DFT results

RbPb2Br5 (I4/mcm) by r²SCAN -> mass per unit volume 5.59 g/cm^3, signed distance to the hull of all other phases (positive above) -13 meV per atom, atomization energy per atom 2.96 eV atom⁻¹
MnCs2Br2Cl4 (I4/mmm, #139) by r2SCAN+U+rVV10 -> mass per unit volume 3.83 g/cm^3, signed distance to the hull of all other phases (positive above) 41 meV per atom
SrNiO2 (Cmcm), no spin by r2SCAN+U -> mass per unit volume 5.36 g/cm^3
barite-type cesium perchlorate by r²SCAN -> mass per unit volume 3.32 g/cm^3, signed distance to the hull of all other phases (positive above) 16 meV per atom, atomization energy per atom 2.98 eV atom⁻¹ [measured: density 3.327 g/cm³ (H0_2)]
K2GeAs2 (Ibam, #72) by r²SCAN -> mass per unit volume 3.23 g/cm^3, signed distance to the hull of all other phases (positive above) -39 meV per atom, atomization energy per atom 2.78 eV atom⁻¹
ScNaTe2 (R-3m, #166) by r2SCAN+rVV10 -> mass per unit volume 4.72 g/cm^3, atomization energy per atom 4.00 eV atom⁻¹
Cd2K2BP3 (Cmcm, #63) by r²SCAN -> mass per unit volume 3.09 g/cm^3, signed distance to the hull of all other phases (positive above) 160 meV per atom, atomization energy per atom 2.85 eV atom⁻¹
Th3B2C3 (P2/m, #10) by r²SCAN -> mass per unit volume 9.66 g/cm^3, signed distance to the hull of all other phases (positive above) 2 meV per atom, atomization energy per atom 7.17 eV atom⁻¹, density of states at the Fermi level 0.298 per eV per atom [measured: density 9.94 g/cm³ (from unit cell)]